DFT results

Compound & Space group & System & Theory & Energy difference ΔE with respect to the unstrained lattice [meV atom⁻¹] & Average of the two in-plane principal stresses (tension taken as positive) [GPa] \\
\hline
Ag5Cl3I2 & Immm & +2% biaxial strain in the (001) plane & GFN1-xTB (tight binding) & 3.498 & 1.133 \\